Simulation summary

CoMnTiV (space group P4mm, #99), (110) surface, 6.2 Å film; PET-OMat-S (machine-learned potential); surface energy per unit area 2.35 J/m²
Ge2SSe, Bi on the Ge site (Bi_Ge) (next to 2 S and 1 Se) in a sheet, 1 in 16; DFT (PBEsol); cell parameter a 3.890 Å; unit cell dimension b 4.065 Å; thickness excluding van der Waals radii 2.636 Å; average distance from the dopant site to its 3 nearest neighbors 2.825 Å; relative change in area per atom 1.142 %
VSiC2 (space group P3m1), B substituting for Si (site 2 of 2), 1 in 8; r2SCAN meta-GGA; substitution energy E_sub 1.89 eV
AgBa2F6Li (space group Fm-3m, #225); DFT (PBE); mean atomic volume 15.4 Å3/atom